Simulation summary

According to r2SCAN with HSE06 band edges, NiGe on O-terminated diamond(111) (remark: this method failed its lab check) has an E$_{c}$ − E$_{F}$ at the interface of 3.88 eV and an E$_{F}$ − E$_{v}$ at the interface of 1.42 eV. According to a dielectric-dependent hybrid with spin–orbit coupling, PbHfO3/BaSnO3 on PbHfO3(001) has a valence-band offset (PbHfO$_{3}$ minus BaSnO$_{3}$) of 1.164 eV, a calculated band gap of PbHfO$_{3}$ of 3.484 eV and a calculated band gap of BaSnO$_{3}$ of 3.130 eV.